1. TiBiO$_{3}$ (Pm-3m): PET-OMat-S (machine-learned potential) bulk modulus 179 GPa
2. ordered ScIn$_{0.5}$Ga$_{0.5}$O$_{3}$ (P-3m1), +1.5% [11-20] uniaxial strain: PBE volume 12.6 Å³ per atom
3. TiV$_{2}$NbO$_{8}$ (Pm), +3% [001] uniaxial strain: PET-OMat-S (machine-learned potential) (remark: doubtful: it relaxed to a cell whose proportions differ from the given one's by over 8%) volume 18.0 Å³ per atom
4. ZnCuIn$_{4}$O$_{8}$ (F-43m): PBE magnetic moment 0.07 μB per atom
5. gallium monophosphide (R-3m): PBEsol elastic Debye temperature 431.5 K; vs measured: GaP (zincblende, F-43m): Debye temperature = 456 K
6. CuGe$_{2}$ (I4/mmm): LAK density of states within about 0.2 eV of the Fermi level 0.379 states/eV per atom, mean Fermi velocity 9.843 10⁵ m/s
7. LuVS$_{4}$ (I4$_{1}$/amd): PET-OMat-S+D3(BJ) (machine-learned potential) formation energy -1.25 eV per atom
8. ordered Ge$_{0.5}$Si$_{0.5}$O$_{2}$ (Cmmm): r²SCAN theoretical smallest direct gap 3.438 eV
9. ordered InP$_{0.2}$As$_{0.8}$ (I-4m2), (001) plane strained biaxially by +4.5%, remaining dimensions unchanged: PBE energy relative to the unstrained cell 36.69 meV/atom, mean in-plane stress, positive in tension 4.093 GPa
10. PtCuAl$_{3}$ (I4mm): LDA density of states within about 0.2 eV of the Fermi level 0.303 states/eV per atom
11. RuCoZr2Si8 (P2/m), at 2.5 GPa: PBE volume 15.9 Å³ per atom
12. Co2RuPtCu4 (P4mm): SevenNet-0 (machine-learned potential) volume 12.4 Å³ per atom